How well do first-principles methods describe Hf2Zn (I4/mmm)?

Lattice constant c: calculated: DFT-PBE 11.33 Å; DFT-PBEsol 11.19 Å; DFT-r2SCAN 11.2 Å | measured: 11.21 Å (MoSi2 type)
Lattice constant a: calculated: DFT-PBEsol 3.191 Å; DFT-PBE 3.238 Å; DFT-r2SCAN 3.233 Å | measured: 3.25 Å (MoSi2 type)